Simulation summary

ATO-type SiO2 at 355 K and 0.8 bar, Xe alone; VASP (rev-vdW-DF2); barrier through the crystal: 0.601 RT; log10 of the Henry constant in mmol/(g bar): 1.13
ATS-type BPO4 at 420 K and 8 bar, CF4 alone; our DFT code (rVV10); barrier through the crystal: 1.00 RT; log10 of the Henry constant in mmol/(g bar): 1.22
LAU-type SiGeO4 (235 K, 3 bar), Kr alone; our DFT code (PBE-D4); barrier through the crystal: 7.41 RT; log10 of the Henry constant in mmol/(g bar): 2.44